Simulation summary

1. TaVC2 (space group R-3m): PBE electronic DOS in a window of about ±0.4 eV centered on the Fermi energy 0.420 states/eV per atom
2. NbSnS2 (space group P63/mmc): PBE electronic DOS in a window of about ±0.4 eV centered on the Fermi energy 0.349 states/eV per atom